Computed values

Formula; Space group; Case; Functional; Calculated band gap [eV]
SnIn₂Ni₂Sb; P-4m2; on the lattice of Au2In2SnSb; GGA-PBEsol; 0.00
Sn₂AgTe₃; Immm; +2% uniaxial strain along [010]; r²SCAN+rVV10; 0.00